First-principles data

Crystal & Symmetry & Theory & Bulk modulus B [GPa] & expt. \\
\hline
rhombohedral Ti$_{4}$WC$_{5}$ & R$\bar{3}$m, rhombohedral & r2SCAN+rVV10 & 291 & - \\
orthorhombic VRh & Cmmm, orthorhombic & r2SCAN & 225 & - \\
Cu2MoO5 & C2/m & r2SCAN+U & 64 & - \\
NiGa5 & I4/mcm & r2SCAN & 91 & - \\
rhombohedral Hf$_{6}$AlN & R$\bar{3}$, rhombohedral & r2SCAN & 131 & - \\
rhombohedral Y$_{4}$SeS$_{2}$ & R$\bar{3}$m, rhombohedral & r2SCAN & 77 & - \\
tetragonal LaAgOSe & P4/nmm, tetragonal & r2SCAN+rVV10 & 78 & - \\
Ca16Mg7MnBi16 & P1 & r2SCAN+rVV10 & 33 & - \\
tetragonal ScInS$_{3}$ & I4$_{1}$/amd, tetragonal & r2SCAN & 58 & - \\
hexagonal GeSb$_{2}$Te$_{4}$ & - & r2SCAN+rVV10 & 34 & - \\
hexagonal Co$_{7}$Pt & P$\bar{6}$m2, hexagonal & r2SCAN & 224 & - \\
rhombohedral Ba$_{4}$CoRe$_{2}$O$_{12}$ & R$\bar{3}$m, rhombohedral & r2SCAN & 109 & - \\
cubic MnPt$_{6}$Sb & Fm$\bar{3}$m, cubic & r2SCAN & 219 & - \\
trigonal Sr$_{24}$Hf$_{5}$TiO$_{36}$ & P$\bar{3}$, trigonal & r2SCAN & 98 & - \\
Pt6InSn & Fm-3m & r2SCAN & 221 & - \\
orthorhombic Cu$_{2}$CdSiSe$_{3}$S & Pmn2$_{1}$, orthorhombic & r2SCAN & 69 & - \\
orthorhombic Ti$_{4}$Ni$_{2}$P$_{3}$ & Amm2, orthorhombic & PBEsol & 194 & - \\
monoclinic V$_{15}$SbP$_{64}$ & C2, monoclinic & r2SCAN & 83 & - \\
orthorhombic Sc$_{2}$Si & Pnma, orthorhombic & r2SCAN & 85 & - \\
orthorhombic Re$_{5}$Co & Cmmm, orthorhombic & r2SCAN & 359 & - \\
rutile GeO$_{2}$ & P4$_{2}$/mnm, tetragonal & r2SCAN & 252 & bulk modulus = 258 GPa (rutile, K' assumed 7) \\
monoclinic Sr$_{3}$CaRu$_{2}$O$_{9}$ & P2$_{1}$/c, monoclinic & r2SCAN & 138 & - \\
tetragonal AgCd$_{2}$AlO$_{4}$ & I$\bar{4}$2m, tetragonal & r2SCAN & 113 & - \\
orthorhombic Pr$_{2}$Zr$_{3}$O$_{8}$Cl$_{2}$ & Pbcn, orthorhombic & r2SCAN & 68 & - \\
rhombohedral Sr$_{2}$Hf$_{7}$O$_{16}$ & R$\bar{3}$, rhombohedral & r2SCAN+rVV10 & 202 & - \\
triclinic CaSnGeO$_{5}$ & P$\bar{1}$, triclinic & r2SCAN & 115 & - \\
triclinic Ag$_{2}$HgSiTeSe$_{3}$ & P1, triclinic & r2SCAN+rVV10 & 39 & - \\
triclinic Cs$_{3}$CdTe$_{3}$ & P$\bar{1}$, triclinic & r2SCAN+rVV10 & 13 & - \\
GaV3O9 & C2/c & r2SCAN+U & 44 & - \\
cubic Ta$_{4}$Ni$_{2}$C & Fd$\bar{3}$m, cubic & r2SCAN & 244 & - \\
monoclinic Bi$_{16}$Ni$_{7}$VO$_{48}$ & C2/m, monoclinic & r2SCAN+U & 153 & - \\
tetragonal Sr$_{2}$Ca$_{2}$Mg & I4/mmm, tetragonal & r2SCAN+rVV10 & 17 & - \\